DFT results

Within HSE06 hybrid DFT, the Te_{Si}-B_{Si} complex in Si (charge 0, spin 1/2, about Cs symmetry, nucleus: Si with 4 Si at 2.35 to 2.36 Å, 5.78 Å from the atom with the most spin, mean of 4 alike) (remark: the cell is far too small for this state; sensitive to the k-mesh; the isotropic part lacks core polarization) is found to have a principal ²⁹Si hyperfine value (smallest in size) of -18.9 MHz, a principal ²⁹Si hyperfine value (middle in size) of -19.0 MHz and a principal ²⁹Si hyperfine value (largest in size) of -19.8 MHz.

An Ag_{Si} center in β-Si3N4 (charge +1, spin 2, about Cs symmetry, nucleus: Si with 4 N at 1.71 to 1.74 Å, 4.14 Å from the atom with the most spin, mean of 2 alike) was studied in HSE06 hybrid DFT (remark: the ground state is unsure; the isotropic part lacks core polarization), where its principal ²⁹Si hyperfine value (smallest in size) equals 4.69 MHz, its principal ²⁹Si hyperfine value (middle in size) equals 5.39 MHz and its principal ²⁹Si hyperfine value (largest in size) equals 5.74 MHz.

Within HSE06 hybrid DFT, a Sc_{Si} center in 4H-SiC (No. 186) (4H polytype, charge 0, spin 1/2, on the quasi-cubic site of Si, about Cs symmetry, nucleus: Si with 4 C at 1.86 to 1.89 Å, 4.5 Å from the atom with the most spin, mean of 2 alike) (remark: rough, as it's sensitive to the k-mesh; the isotropic part lacks core polarization) is found to have a principal ²⁹Si hyperfine value (smallest in size) of 3.25 MHz, a principal ²⁹Si hyperfine value (middle in size) of 3.47 MHz and a principal ²⁹Si hyperfine value (largest in size) of -4.13 MHz.